When one impact of a neutral 4 eV Xe atom on clean (111) surface of platinum (incidence angle 45° from the surface normal, impact parameters 0.44 and 1.89 Å to two top-layer Pt atoms, slab at 0 K, depth measured from the topmost host atom, positive inward) is calculated with r²SCAN molecular dynamics (remark: one trajectory, not a mean), the projectile depth position (t = 167.4 fs) is -2.02 Å, the projectile depth position (t = 173.4 fs) is -2.04 Å, the projectile depth position (t = 245.4 fs) is -2.77 Å, the projectile depth position (t = 281.4 fs) is -3.22 Å, the projectile depth position (t = 317.4 fs) is -3.67 Å and the projectile depth position (t = 389.4 fs) is -4.56 Å.
We ran LAK on RbAu4In6 in P-6m2 (r2SCAN structure) and found that its average Fermi velocity is 9.49 ×10⁵ m/s.
When Y6Pt13Al4 in Im-3m (r2SCAN structure) is calculated with LAK, the ballistic conductance per unit area across the (001) plane is 0.258 ×10¹⁵ S/m², the ballistic conductance per unit area across the (110) plane is 0.258 ×10¹⁵ S/m² and the ballistic conductance per unit area across the (111) plane is 0.260 ×10¹⁵ S/m².
When the band of the Hf-Cl stretch of Cl bonded to Hf (2 modes per cell) at the reacting site after the step O-HfCl3* + H2S → O-HfCl2(SH)* + HCl (earlier: HfCl4 binds at O-H and loses Cl as HCl) on α-cristobalite SiO₂(101) surface with 4.9 single silanol groups per nm² (1.6 nm² per periodic cell) is calculated with r²SCAN+rVV10 (remark: such values missed their lab check in r2SCAN+rVV10; the product may have lower forms; less sure, as it couples to atoms that were held), the harmonic vibrational frequency of the band's lowest mode is 349 cm⁻¹, the highest harmonic normal-mode frequency within the band is 379 cm⁻¹, the harmonic infrared absorption frequency for surface-normal polarisation is 376 cm⁻¹ and the ν̃_harm for in-plane polarised light is 357 cm⁻¹.
We ran DFT (r2SCAN) on zinc replacing indium (ZnIn) in bixbyite diindium trioxide in Ia-3, cubic (Wyckoff 24d, CN = 6 (O), d_avg = 2.19 Å) and found that its shortest Zn–O separation, defect charge +2 is 1.99 Å, its Zn displacement from the ideal lattice site, charge state +2 is 0.31 Å, its shortest Zn–O separation, defect charge +1 is 2.05 Å, its Zn displacement from the ideal lattice site, charge state +1 is 0.28 Å, its shortest Zn–O separation, defect charge 0 is 2.02 Å and its Zn displacement from the ideal lattice site, charge state 0 is 0.03 Å.
When a Si dangling bond bonded to two Si atoms and one O atom near the SiO₂/strained Si₀.₇₅Ge₀.₂₅(001) interface, Si₀.₇₅Ge₀.₂₅ at the in-plane lattice constant of Si (0.7 Å into the Si0.75Ge0.25 from interface 2, total charge +1, reaction: among the atoms of Si-H + H on an anion, a step that breaks O-H and forms H-H) is calculated with hybrid DFT (HSE06) (remark: one path at one site in one model; the H2 is bound to the site; this method missed its lab check), the EIS relative to isolated DB⁰ + H₂(g) + h⁺ at the Si₀.₇₅Ge₀.₂₅ VBM is -0.01 eV and the product-state energy referenced to the neutral dangling bond alone, gaseous H₂ and a hole at the valence band edge of Si₀.₇₅Ge₀.₂₅ is 0.14 eV.
We ran hybrid DFT (HSE06) on substitutional La at the Ta site in an amorphous Al₂O₃ stack between TaN(001) electrodes with 4.8 extra O/nm² (0.8 angstrom from the electrode's outer atomic plane at interface no. 1, bonding partners 5 N and 1 O, 8.0×10¹³ per square centimetre) (remark: one site in one model; includes a wider rearrangement of the stack; a hybrid's energy for a metal is a doubtful reference; not checked against measurements) and found that its formation energy at the electrode's Fermi level (against double hcp La and bcc Ta) is -1.66 eV.
When the reaction AlI* + F* + HI(g) → AlI2* + HF(g) at a top Al atom (originally bonded to 2 O and 2 F) on amorphous Al2O3 with 7.2 F per nm² (1.11 nm² cell) is calculated with rev-vdW-DF2//r²SCAN+rVV10 (remark: not checked against measurements; a state may be metastable; one patch of a glass that a learned potential made; the surface is metastable, as it has a lower form), the ligand uptake energy (negative = exothermic) is 0.47 eV.